Computed values

When In4S2Se3Te (Pm) (at 3 GPa) is calculated with r2SCAN+D3(BJ) (remark: doubtful: the gap is so narrow that the bands may be crossed or inverted), the calculated direct gap Eg,dir is 0.419 eV.